[TASK] interstitial H near the interface of SiO2 on Si(001), 1.2 Å into the Si from interface 1, bonded to 2 Si at charge +1, bonded to 1 Si at charge -1 (remark: one site in one model; the same calculation in HSE06 missed its lab check): effective U for charge state 0 = -0.13 eV
[HISS] O vacancy defect near the interface of an amorphous SiO2 film with a β-Ga2O3(-201) substrate, within a-SiO2, 3.1 Å beyond interface 2, first shell of 2 Si (remark: one site in one model; includes a wider rearrangement of the stack; its rebonding leaves an atom further out short of a bond; not converged with the cell's size; the same calculation in HSE06 missed its lab check): effective U for charge state +1 = -2.90 eV